[HSE06 + SOC] Ba1 Ge1 O6 Te1 in P-6c2, valence-band holes: Seebeck coefficient S at T = 300 K and doping concentration 1e+18 cm⁻³ = 652 uV/K, Seebeck coefficient S at T = 300 K and doping concentration 1e+19 cm⁻³ = 455 uV/K, Seebeck coefficient S at T = 300 K and doping concentration 1e+20 cm⁻³ = 266 uV/K, Seebeck coefficient S at T = 300 K and doping concentration 1e+21 cm⁻³ = 122 uV/K
[PBEsol + SOC] Sc1 Sn2 Y1 Zn2 in P63/mmc: energy below which phonons contribute half of the electrical resistivity at 77 K = 12 meV
[r²SCAN+U] YTiSi2O7 in C2, at 300 K: median MFP of heat-carrying phonons = 38 nm, v_median of heat-carrying phonons = 3.6 km/s, median τ of heat-carrying phonons = 8.3 ps
[r²SCAN+U] K2NiF4-type Sr2MnO4, T = 600 K: κ_L ∥ a (within one 100 nm grain) = 4.5 W/(m K), b-axis lattice thermal conductivity of a single 100 nm grain = 4.5 W/(m K), lattice thermal conductivity κ_L of an individual 100 nm crystallite along the c axis = 2.6 W/(m K)
[r²SCAN] Ca2 Mg1 O6 Ru1 in P21/c, T = 600 K: frequency at 50% cumulative lattice thermal conductivity = 85 cm-1, frequency at 90% cumulative lattice thermal conductivity = 234 cm-1
[r²SCAN] Ag2ZnSiS4 in Pc: average linear thermal expansion coefficient at 1000 K = 10.4 ×10⁻⁶ K⁻¹
[r²SCAN and HSE06] beta-manganese monosulfide in F-43m: maximum longitudinal piezoelectric stress coefficient = 0.16 C/m2, largest longitudinal piezoelectric charge coefficient = 3.1 pC/N, highest piezoelectric d constant for shear deformation = 5.4 pC/N, magnitude of d_h = 0.0 pC/N, max. longitudinal piezo voltage constant g = 45.7 mV m/N, largest squared electromechanical coupling coefficient for thickness vibration = 0.4 %
[r²SCAN + SOC] Ge1 O4 Pd1 in C2/m: intrinsic carrier concentration at 900 K = 6.9e+15 per cm³